Calculated properties

crystal  symmetry  method  remark  result
AgCuGa2O4  P-6m2  r2SCAN  -  average phonon frequency of the Ag atoms 127 cm⁻¹; average phonon frequency of the Cu atoms 165 cm⁻¹; average phonon frequency of the Ga atoms 237 cm⁻¹; average phonon frequency of the O atoms 484 cm⁻¹
AuP  Imma  r2SCAN  without LO-TO splitting  highest-frequency Γ mode without LO–TO splitting 518 cm⁻¹
ordered In0.25Ga0.75N  P-43m  r2SCAN  -  11 component of the elastic stiffness tensor in Voigt notation 251 GPa; 12 component of the elastic stiffness tensor in Voigt notation 144 GPa; 44 component of the elastic stiffness tensor in Voigt notation 131 GPa
Ag2Nb4O11  R3c  r2SCAN  without LO-TO splitting  highest-frequency Γ mode without LO–TO splitting 869 cm⁻¹